Simulation summary

bixbyite In2O3 (Ia-3), S on O's site, charge +1, spin 1/2, about C1 symmetry, nucleus: In with 5 O at 2.08 to 2.34 Å and 1 S at 2.36 Å, 2.36 Å from the atom with the most spin
functional: r2SCAN on HSE06 geometries
remark: this charge is never the stable one; the isotropic part lacks core polarization
isotropic part of the ¹¹⁵In hyperfine interaction: -30.9 MHz
¹¹⁵In anisotropic HF coupling A_aniso (A∥ = A_iso + 2A_aniso): 3.78 MHz

monoclinic ZnGaInO4 (P2/m), indium–oxygen divacancy (Vac(In)–Vac(O)), Ga and Zn ordered in rows, charge 0, spin 1/2, on the In site with 6 O at a mean 2.19 Å and the O site with 3 In and 1 Zn at a mean 2.12 Å, about Cs symmetry, nucleus: In with 6 O at 2.15 to 2.21 Å, 3.82 Å from the atom with the most spin
functional: DD-PBE0 on HSE06 geometries
remark: the isotropic part lacks core polarization
isotropic part of the ¹¹⁵In hyperfine interaction: -2.10 MHz
¹¹⁵In anisotropic HF coupling A_aniso (A∥ = A_iso + 2A_aniso): 0.39 MHz